First-principles data

Crystal & Symmetry & Case & Theory & Remark & Result \\
\hline
Fe$_{5}$Co & P-3m1, #164 & Zn substitutional on Fe ($\mathrm{Zn_{Fe}}$) (site 2 of 5), Zn doping level: 10% & hybrid DFT (HSE06) & doubtful: the cells may be in different spin or electronic states, so their differences needn't come from the stated change & density of states within about 0.4 eV of the Fermi energy 0.506 states/eV per atom \\
UCdO4 & Cmmm & neutral U vacancy, 24-atom cell & mBEEF & doubtful: the moment doesn't fit the electron count, so bands are partly filled on this k-mesh & total magnetic moment per cell 2.472 Bohr magnetons; largest local magnetic moment (spin contribution) 0.849 Bohr magnetons \\